Simulation summary

* CoNiSi2Zr in No. 119, -1% uniaxial strain along [001]: HSE net magnetic moment 0.33 μB/atom
* As4Mn5Sb in No. 71: PBEsol+SOC net magnetic moment 1.89 μB/atom
* Br3Cs2F3KMo in No. 42: DFT-LDA net magnetic moment 0.30 μB/atom
* MnO6PdSr4 in No. 12: optB86b-vdW net magnetic moment 0.32 μB/atom
* MnO6Pb2Te in No. 225: LDA+U (remark: not the ground state) net magnetic moment 0.50 μB/atom
* BaEu4Y in No. 123: HSE (remark: doubtful: it relaxed to a cell whose proportions differ from the given one's by over 8%) net magnetic moment 4.99 μB/atom
* Fe6SiSn in No. 123: SOGGA11 net magnetic moment 1.44 μB/atom
* Mo2S5SeV in No. 156, on the lattice of WMo2S5Se: vdW-DF2 net magnetic moment 0.10 μB/atom
* CoMo4Nb in No. 65, on the lattice of NbWMo4: r2SCAN+rVV10 net magnetic moment 0.40 μB/atom
* AlGaMnTi in No. 139: PBEsol+SOC net magnetic moment 0.60 μB/atom
* AlCoNbNi in No. 216, at 1.5 GPa: HSE net magnetic moment 0.62 μB/atom
* Co2MgMn in No. 123, -2.25% biaxial strain in the (001) plane: r2SCAN+SOC net magnetic moment 1.00 μB/atom
* GeMnSc in No. 189: vdW-DF-cx net magnetic moment 0.87 μB/atom
* Au3CuMn2 in No. 123: BEEF-vdW net magnetic moment 0.00 μB/atom
* MoS4Te in No. 10, +1% biaxial strain in the (100) plane: r²SCAN net magnetic moment 0.33 μB/atom
* HfSc2Mn3Ge3 in Amm2: optB88-vdW net magnetic moment 0.76 μB/atom
* 2H-Se2V: GGA-PBEsol net magnetic moment 0.30 μB/atom
* tetragonal perovskite O3RuSr in No. 140: r2SCAN+SOC net magnetic moment 0.40 μB/atom; vs experiment: O3RuSr (orthorhombic): saturation moment per atom 0.28 μB (low temperature)
* paramontroseite VO2 in Pnma, +1.2% biaxial strain in the (010) plane: PBEsol+U net magnetic moment 0.33 μB/atom
* I6MnNa2Sn in No. 146: mTASK net magnetic moment 0.50 μB/atom
* rhombohedral FGdO: r²SCAN net magnetic moment 2.33 μB/atom
* AlFe3 in No. 225, +2.4% biaxial strain in the (111) plane: LAK net magnetic moment 2.04 μB/atom; vs experiment: unstrained AlFe3 (Fm-3m): saturation moment per atom 1.3 μB
* B2 CoZr: HSEsol (remark: not the ground state) net magnetic moment 0.51 μB/atom
* AgAuNi2 in No. 225: DFT-LDA net magnetic moment 0.06 μB/atom
* Ni2Pt7 in No. 162, +0.8% biaxial strain in the (11-20) plane: GGA-PBEsol net magnetic moment 0.36 μB/atom
* Co4ScZn in No. 216, +4.5% uniaxial strain along [111]: MS-B86bl net magnetic moment 0.88 μB/atom
* F6GaInMn in No. 149, +3% biaxial strain in the (0001) plane, other dimensions held: PBEsol+U net magnetic moment 0.56 μB/atom
* VPd2Pt in P4/mmm, -1.6% biaxial strain in the (100) plane: GGA-PBEsol net magnetic moment 0.30 μB/atom
* CoNi2 in No. 139: DFT-LDA net magnetic moment 1.01 μB/atom
* Zr2VIn3 in R-3m: r²SCAN net magnetic moment 0.28 μB/atom
* Mo2S3Se3Ti in No. 146, on the lattice of Zr2TiS3Se3: rVV10 net magnetic moment 0.43 μB/atom
* S3Se3V2Zr in No. 156: r2SCAN+D3(BJ) net magnetic moment 0.23 μB/atom